First-principles data

We ran DFT-PBEsol on the monoclinic Na₂HgF₄(0 0 1) surface in C2/m (film thickness 10.2 Å) and found that its EA is 4.04 eV. When tetragonal Tl₂TeCl₄IBr in I4 is calculated with ωB97X (remark: doubtful: it includes the strain energy of another functional's geometry), the energy of mixing ΔE_mix (reference states: Tl₂TeCl₄I₂ and Tl₂TeCl₄Br₂, both in space group I4/m) is 4.273 meV per atom. We ran DFT (r2SCAN) on BaCuSi2O6 in I4/mmm and found that its maximum local spin moment is 0.680 μB. When a substitutional As impurity at the Se site in orthorhombic Cs₂Li₂ZrSe₄ in C222 (1 out of 16) is calculated with vdW-DF2, the total spin moment ms of the cell is 1.002 μB and the maximum local spin moment is 0.289 μB. We ran hybrid DFT (HSE06) on As substituting for S in GdSF in P4/nmm (1 in 8) and found that its calculated gap between the highest occupied and lowest unoccupied levels is 0.735 eV, its total spin moment ms of the cell is 57 μB and its maximum local spin moment is 6.914 μB. When Pd3AuSn2Sb6 in R-3 is calculated with DFT-PBEsol, the formation enthalpy is -0.29 eV/atom. We ran DFT-PBEsol on the tetragonal BaPt₄B₄(0 0 1) surface in I4/m (film thickness 3.5 Å) and found that its D(E) averaged from about 0.2 eV below to about 0.2 eV above EF is 0.291 states/eV per atom. When ZnCdGa in P4/nmm is calculated with r2SCAN+D3(BJ)-ATM, the calculated Eg is 0.00 eV. We ran HSEsol on Zn2HfGeO6 in R3 and found that its conduction-band effective mass is 0.34 mₑ. We ran hybrid DFT (HSE06) on a neutral Zn antisite on the Hg site (site 1 of 2) in monoclinic MgHg₂Zn₂Te₅ in Cm (30-atom cell, μi = μi(pure element)) (remark: doubtful: it includes the strain energy of another functional's geometry) and found that its formation energy E_f is -0.73 eV. When the (010) surface of CdHgZnSe3 in Cm (8.4 Å film) is calculated with hybrid DFT (HSE06), the EA is 4.14 eV. We ran BLYP on the tetragonal Ir₂PdSi₂(1 0 0) surface in P4/mbm (film thickness 17.5 Å) and found that its workfunction is 4.38 eV. When tetragonal HfTiZn₂ in P4/mmm is calculated with DFT (LDA), the calculated gap between the highest occupied and lowest unoccupied levels is 0.000 eV. We ran MS-PBEl on the monoclinic TaW₄Mo(0 1 0) surface in P2₁/m (film thickness 8.9 Å) and found that its workfunction is 4.64 eV. We ran AM05 on a substitutional Al impurity at the Si site (7-fold site) in rhombohedral Pd₂AuSi₄ in R3̄m (1 out of 28) (remark: doubtful: it includes the strain energy of another functional's geometry) and found that its substitution energy is -0.47 eV. When TiNiAs in Pnma is calculated with SevenNet-l3i5 (machine-learned potential), the formation enthalpy is -0.81 eV/atom. When a neutral missing W atom (site 1 of 2) in orthorhombic TiNbW₄N₆ in Pmm2 (48-atom supercell) is calculated with vdW-DF3-opt1, the D(E) averaged from about 0.4 eV below to about 0.4 eV above EF is 0.313 states/eV per atom. We ran MS-PBEl on monoclinic Pt₂SnSb₃ in Pm and found that its formation enthalpy is -0.54 eV/atom. We ran hybrid DFT (HSE06) on the tetragonal BaZnBiSb(1 0 0) surface in I4/mmm (film thickness 4.5 Å) and found that its calculated direct gap Eg,dir is 0.773 eV. When cubic ZrPdNiSn in F4̄3m is calculated with SevenNet-0 (machine-learned potential) (remark: without LO-TO splitting), the ω_max(Γ) is 153 1/cm. When a substitutional Pb impurity at the Al site in orthorhombic LuAP in Imma (1 out of 8) is calculated with hybrid DFT (HSE06) (remark: doubtful: it includes the strain energy of another functional's geometry), the substitution energy is 10.07 eV. We ran HSE12s on tetragonal IrCo₄Al₅ in P4/mmm and found that its D(E) averaged from about 0.2 eV below to about 0.2 eV above EF is 0.230 states/eV per atom. When a neutral missing Sb atom (site 1 of 4) in monoclinic Al₆NAsSb₄ in C2 (36-atom cell, μi = μi(pure element)) is calculated with PBEsol+D3(BJ) (remark: doubtful: it includes the strain energy of another functional's geometry), the formation energy E_f is 2.08 eV. When monoclinic Au₃In₃S₃TeSe₂ in Cm is calculated with DFT (r2SCAN) (remark: doubtful: this method may have relaxed the cell to another structure than the given one), the cell volume per atom is 28.1 Å³ per atom. We ran DFT-PBEsol on a substitutional Co impurity at the Cu site in tetragonal AgCu₂PSe₄ in I4̄2m (1 out of 8) and found that its total spin moment ms of the cell is 2.073 μB and its maximum local spin moment is 1.538 μB. When Fe2PtPd in P4/mmm is calculated with DFT-PBEsol, the cell volume per atom is 13.3 Å³ per atom. We ran DFT (r2SCAN) on Fe2Pt3Ni4 in C2/m and found that its longitudinal sound speed in the polycrystalline material is 4.821 km s⁻¹, its polycrystalline shear wave velocity is 2.357 km s⁻¹ and its θD from the mean sound velocity is 338.4 K. We ran DFT-PBEsol on the tetragonal CaY₄Pt₅(1 0 1) surface in P4/mmm (film thickness 10.2 Å) and found that its D(E) averaged from about 0.2 eV below to about 0.2 eV above EF is 0.559 states/eV per atom. We ran hybrid DFT (HSE06) on a neutral missing Ge atom in cubic SnGe₂N₄ in Fd3̄m (28-atom cell, μi = μi(pure element)) (remark: doubtful: it includes the strain energy of another functional's geometry) and found that its formation energy E_f is 8.41 eV. We ran DFT (r2SCAN) on tetragonal Y₃Pt₁₂Ga in P4/mmm and found that its D(E) averaged from about 0.4 eV below to about 0.4 eV above EF is 0.605 states/eV per atom. We ran TM on monoclinic yttrium disulfide in P2₁/c (remark: doubtful: the gap is so narrow that the bands may be inverted) and found that its conduction-band effective mass is 0.37 mₑ. We ran PET-OMat-S (machine-learned potential) on tetragonal Mn₁₀FeNiCo₈ in I4/mmm and found that its cell volume per atom is 11.7 Å³ per atom.